Calculated properties

Q: What does revPBE give for GaAl2P3(11-20) (P3m1, no. 156) (t_film = 9.7 Å) (remark: doubtful: it includes the strain energy of another functional's geometry)?
A: The surface energy is 0.80 J/m2.

Q: What does SCAN give for half-Heusler ZrCoBi(110) (t_film = 4.4 Å) (remark: doubtful: it includes the strain energy of another functional's geometry)?
A: The surface energy is 1.55 J/m2.

Q: What does PBE+D3 give for In4GaP2As3(100) (Imm2, no. 44) (t_film = 4.2 Å) (remark: doubtful: it includes the strain energy of another functional's geometry)?
A: The surface energy is 0.57 J/m2.

Task: estimate the DFT (PBEsol) result for KMgBi(100) (P4/nmm, no. 129) (t_film = 9.7 Å).
Answer: surface energy 0.43 J/m2